crystal  space group  system  method  remark  heat of formation [eV/atom]
intermetallic CaAlIn  #74  superlattice period 1 + 1  PBEsol  -  -0.35
Mn2Al2SiGe  P4mm  1 + 1 superlattice  PBEsol  -  -0.29
zirconium tantalum titanium silicide Zr₂TaTiSi₄  #6  superlattice period 2 + 2  PBEsol  -  -0.84
tantalum tungsten nitride TaWN₂  #187  -  r²SCAN  -  -0.73
SnPbSi4Ge6  Pmm2  1 + 1 superlattice  optB86b-vdW  doubtful: it includes the strain energy of another functional's geometry  0.11
cobalt copper arsenide CoCuAs₄  #2  -  PBE  -  -0.07
C1 N2 Nb1 Ta1 V1  #38  superlattice period 1 + 1  LDA  doubtful: it includes the strain energy of another functional's geometry  -1.06
BaSrMg4Bi4  P-3m1  1 + 1 superlattice  LDA  doubtful: it includes the strain energy of another functional's geometry  -0.66